Calculated properties

crystal; system; theory; remark; result
amorphous SiO2 with 4.1 OH per nm²; "band of the antisymmetric C-H stretch of CH3 bonded to N (mixed with the symmetric C-H stretch of CH3 bonded to C; the lower in wavenumber of 2 such; one mode per cell) at the reacting site after the step O-H* + (O)2Hf(NEtMe)2* → (O)3Hf(NEtMe)* + HNEtMe (earlier: Hf(NEtMe)4 binds at O-H and loses NEtMe as HNEtMe, then the grafted group loses NEtMe as HNEtMe to another O-H), 1.5 nm² cell"; GGA-PBEsol; "not checked against measurements; one small patch, and a learned potential made the glass; the product may have lower forms; rough, from few k-points"; absolute IR intensity A per cell (E ∥ surface, both directions summed) 13 km/mol
fluorinated monoclinic HfO2(001), with 7.6 bridging F per nm²; "F atom (in ClF2; bonded to Cl; F-Cl 1.65 Å) of reacted ClF3 (split into ClF2 (on O) and F (on Hf)), coverage 0.95 per nm²"; r²SCAN on r²SCAN+rVV10 geometries; "one of several forms of this termination; the surface is metastable, as it has a lower form; other products may be lower"; Bader atomic charge q(F) in the electronic ground state -0.41 e